DFT results

rev-vdW-DF2 run on clean Mo(110), ordered monolayer of the phosphonic acid C8H19O3P (R-PO(OH)2 → RPO3H* + ½ H2, R = octyl), grafting density 4.09 molecules/nm², 2 per simulation cell (remark: this kind of calculation missed its lab check; such changes were mostly too negative) finished: change in work function on coating = -2.41 eV
r2SCAN+rVV10 on rev-vdW-DF2 geometries run on hydrogen-terminated silicon (111) surface with a single hydrogen atom on every outermost silicon atom, ordered monolayer of the alkene C13H26 (Si-H* + R-CH=CH2 → Si-CH2CH2R*, R = undecyl), grafting density 3.13 molecules/nm², 2 per simulation cell (remark: this kind of calculation missed its lab check; such changes were mostly too negative) finished: change in work function on coating (the step in the vacuum level, with no band bending) = -0.61 eV
r2SCAN+rVV10 on rev-vdW-DF2 geometries run on pristine TiN(100), ordered monolayer of the phosphonic acid C11H25O3P (R-PO(OH)2 → RPO3H* + ½ H2, R = undecyl), grafting density 3.74 molecules/nm², 1 per simulation cell (remark: this kind of calculation missed its lab check; such changes were mostly too negative) finished: change in work function on coating = 0.64 eV
optB88-vdW on rev-vdW-DF2 geometries run on clean Au(111), ordered monolayer of the thiol C12H10S (R-SH → RS* + ½ H2, R = biphenyl-4-yl), grafting density 3.43 molecules/nm², 1 per simulation cell (remark: this kind of calculation missed its lab check; without the metal adatoms that real thiolates bind; such changes were mostly too negative; noisy by about 0.05 eV; without the herringbone reconstruction) finished: change in work function on coating = -1.17 eV
optB88-vdW on rev-vdW-DF2 geometries run on clean Cu(111), ordered monolayer of the phosphonic acid C18H39O3P (R-PO(OH)2 → RPO3* + H2, R = octadecyl), grafting density 5.21 molecules/nm², 2 per simulation cell (remark: this kind of calculation missed its lab check; such changes were mostly too negative; noisy by about 0.05 eV; includes a rearrangement of the surface) finished: change in work function on coating = -0.54 eV
BEEF-vdW on rev-vdW-DF2 geometries run on bare Ta(110), ordered monolayer of the carboxylic acid C19H38O2 (R-COOH → RCOO* + ½ H2, R = octadecyl), 3.72 molecules per nm², 2 per cell (remark: this kind of calculation missed its lab check; such changes were mostly too negative; a carboxylate has bent over, and binds through its carbon too) finished: change in work function on coating = -1.71 eV
r2SCAN+rVV10 on rev-vdW-DF2 geometries run on clean Co(0001), ordered monolayer of the alkyne C6H10 (R-C≡CH → RCC* + ½ H2, R = butyl), grafting density 3.81 molecules/nm², 1 per simulation cell (remark: this kind of calculation missed its lab check; such changes were mostly too negative) finished: change in work function on coating = -1.23 eV
r2SCAN+rVV10 on rev-vdW-DF2 geometries run on clean Ru(0001), ordered monolayer of the alkyne C6H10 (R-C≡CH → RCC* + ½ H2, R = butyl), grafting density 5.29 molecules/nm², 1 per simulation cell (remark: this kind of calculation missed its lab check; such changes were mostly too negative) finished: change in work function on coating = -1.53 eV
optB88-vdW on rev-vdW-DF2 geometries run on bare AlN(10-10), ordered monolayer of the thiol C18H38S (R-SH → RS* + H*, R = octadecyl, H* on a surface anion), 2.59 molecules per nm², 2 per cell (remark: this kind of calculation missed its lab check; such changes were mostly too negative) finished: change in work function on coating (the step in the vacuum level, with no band bending) = -0.69 eV
r2SCAN+rVV10 on rev-vdW-DF2 geometries run on α-Al2O3 (surface orientation (0001), no adsorbates), ordered monolayer of the carboxylic acid C13H26O2 (R-COOH → RCOO* + H*, R = dodecyl, H* on a surface anion), grafting density 3.41 molecules/nm², 2 per simulation cell (remark: this kind of calculation missed its lab check; such changes were mostly too negative) finished: change in work function on coating (the step in the vacuum level, with no band bending) = -0.79 eV
rev-vdW-DF2 run on pristine GaN(10-10), ordered monolayer of the thiol C8H18S (R-SH → RS* + H*, R = octyl, H* on a surface anion), grafting density 3.04 molecules/nm², 1 per simulation cell (remark: this kind of calculation missed its lab check; such changes were mostly too negative) finished: change in work function on coating (the step in the vacuum level, with no band bending) = -0.24 eV
r2SCAN+rVV10 on rev-vdW-DF2 geometries run on clean W(110), ordered monolayer of the sulfonic acid C4H10O3S (R-SO3H → RSO3* + ½ H2, R = butyl), grafting density 4.04 molecules/nm², 2 per simulation cell (remark: this kind of calculation missed its lab check; such changes were mostly too negative) finished: change in work function on coating = -3.47 eV